Calculated properties

[GFN1-xTB (tight binding)] c-BN, [110], [001] shear strain component = +2.25%: ΔE vs. the undeformed cell = 4.028 meV/atom, shear stress component = 9.751 GPa
[HSE06] CsRbLiGaH6 [P3m1]: calculated electronic band gap = 2.43 eV
[PET-OMat-S+D3(BJ) (machine-learned potential)] ZrSn₂S₄Se₂ [Cm, no. 8], under biaxial strain of +0.75% in the (010) plane (remark: without LO-TO splitting): highest phonon wavenumber at q = 0 (without LO–TO splitting) = 319 1/cm
[r2SCAN] cesium rubidium tungsten fluoride Cs₂RbWF₆ [Fm3̄m, no. 225]: lattice parameter a = 9.387 Å, density ρ = 5.212 g/cc, average nearest-neighbour interatomic distance = 2.367 Å
[evGW0@PBEsol] TlCdSbCl₆ [P312, no. 149]: calculated min. direct gap = 4.822 eV
[HSE06] Mo-Ru-Ni-Al compound MoRuNiAl [F4̄3m, no. 216]: calculated electronic band gap = 0.00 eV
[LAK] Rb2SeI4 [I4/mmm]: average electron effective mass = 0.47 m_0
[r2SCAN] Sr₂Ni₂Si₅Ge [Amm2, no. 38], under 2 GPa: volume per atom = 17.0 Å³/atom
[LDA] HgSiF₆ [R3̄, no. 148]: ΔH_f = -2.71 eV/atom
[HSE06] HgZn3S2Se2 [Pm]: ΔH_f = -0.74 eV/atom
[PBEsol] LiGeNO [Pmmn, no. 59]: volume per atom = 8.7 Å³/atom
[LDA] Pb2Zn3S2Se3 [R3m]: average electron effective mass = 0.64 m_0
[optB86b-vdW] W-Ir-Rh compound WIrRh₂ [Cmcm, no. 63]: ΔH_f = -0.32 eV/atom
[CHGNet 0.3.0 (machine-learned potential)] Fe2Si [P-3m1], +0.75% shear strain between [0001] and [11-20]: lowest ω_opt(Γ) (< 0 if imaginary) = 56.13 1/cm
[PET-OMat-S (machine-learned potential)] iron niobium fluoride FeNbF₆ [Fm3̄m, no. 225]: v_L (polycrystal) = 5.672 km/s, aggregate shear-wave velocity V_S = 2.675 km/s, θ_D^el = 348.0 K
[r2SCAN] vanadium bismuth oxide VBiO₅ [C2/c, no. 15], under biaxial strain of +1.5% in the (001) plane (remark: without LO-TO splitting): highest phonon wavenumber at q = 0 (without LO–TO splitting) = 896 1/cm
[TPSS] indium gallium phosphide InGa₂P₃ [I4̄m2, no. 119], under biaxial strain of -3% in the (001) plane: calculated electronic band gap = 1.34 eV
[PBEsol] WRuIr2 [I4/mmm]: volume per atom = 14.2 Å³/atom
[r2SCAN] Ti-Mo-Pt compound Ti₂MoPt [P4/mmm, no. 123]: volume per atom = 15.6 Å³/atom
[HSE06] tantalum vanadium nitride TaVN₂ [Pmma, no. 51] (remark: doubtful: it includes the strain energy of another functional's geometry): ΔH_f = -1.02 eV/atom
[PBEsol] K-Na-Bi compound KNa₂Bi [Fm3̄m, no. 225]: bulk elastic modulus = 18 GPa
[HSE06] Al₆PAs₄Sb [Pmm2, no. 25], with the lattice vectors of Ga₆PAs₄Sb: calculated min. direct gap = 1.658 eV
[rev-vdW-DF2] palladium tin sulfide PdSnS₄ [C2/m, no. 12]: lowest ω_opt(Γ) (< 0 if imaginary) = 106.0 1/cm
[SCAN+rVV10] La₃Te₂S [P3̄m1, no. 164], under 6 GPa: DOS within ~0.2 eV of E_F = 0.591 states/eV per atom
[r2SCAN] In2Al3As3P2 [R3m], at 4.5 GPa: lowest ω_opt(Γ) (< 0 if imaginary) = 40.82 1/cm, relative permittivity ε_r (electronic contribution, averaged over directions) = 8.527, polarization-averaged long-wavelength refractive index = 2.920, n_e − n_o = 0.038
[PBEsol] lithium calcium yttrium fluoride LiCaYF₆ [P3, no. 143]: lowest ω_opt(Γ) (< 0 if imaginary) = 135.5 1/cm, relative permittivity ε_r (electronic contribution, averaged over directions) = 2.506, polarization-averaged long-wavelength refractive index = 1.583, n_e − n_o = 0.019
[SOGGA] CdMg₃ZnS₂Te₃ [Cm, no. 8]: ΔH_f = -0.71 eV/atom
[BEEF-vdW] TlBiTe2 [R3m]: volume per atom = 38.2 Å³/atom
[PBEsol] B2 NiMn: magnetic moment = 2.16 μB per atom
[r2SCAN0] SnGe₂Si₅ [P4̄2m, no. 111], uniaxial strain ∥ [001]: -1%: calculated min. direct gap = 1.322 eV
[SG4] K₃H₂F [Immm, no. 71]: bulk elastic modulus = 18 GPa
[TM] Nb-V-W compound NbVW [P3m1, no. 156]: volume per atom = 15.6 Å³/atom